First-principles data

MoSi2 (I4/mmm), antisite mixing between the sublattices, long-range order parameter S = 0.50, with 1 fully ordered and 0 fully disordered by PBEsol (remark: the lattice partly rebuilt itself on relaxing; a cell changed shape, which a film might not allow) → typical distance from Mo to the nearest Mo 2.88 Å, typical distance from Mo to the nearest Si 2.48 Å, typical distance from Si to the nearest Si 2.47 Å
a-Al5Mo, rapidly cooled from the liquid state by PBEsol (remark: a learned potential made the glass) → typical distance from Mo to the nearest Mo 3.23 Å, typical distance from Mo to the nearest Al 2.58 Å, typical distance from Al to the nearest Al 2.63 Å